Calculated properties

With r2SCAN+rVV10, we obtain for Sr2SnSe4 [Ama2] (temperature: 300) a phonon thermal conductivity κph in the direction where it is highest, from the Boltzmann equation with r2SCAN at room temperature of 0.56 W/(m K), a minimum over directions of the lattice thermal conductivity κl at room temperature from r2SCAN Boltzmann transport of 0.50 W/(m K), a lattice thermal conductivity anisotropy ratio κ_max/κ_min at room temperature (BTE, r2SCAN) of 1.12, a direction-averaged phonon thermal conductivity of the isotopically pure crystal at room temperature from the Boltzmann transport equation with r2SCAN of 0.54 W/(m K), a r2SCAN+vdW average phonon linewidth-to-frequency ratio at room temperature of 4.3 % and a wave-like tunneling fraction of the lattice thermal conductivity at room temperature from r2SCAN with van der Waals corrections of 30 %.

Calculations on BaNiO₂ [Cmcm] with r2SCAN+rVV10 yield a calculated minimum direct band gap of 0.78 eV.

Calculations on TlSnTeBr [R3m] with r2SCAN+rVV10 yield a magnetic moment per atom of 0.00 Bohr magnetons per atom.

With r2SCAN+rVV10, we obtain for SrAl₂O(BO₃)₂ [R3̄c] a magnetic moment per atom of 0.00 Bohr magnetons per atom.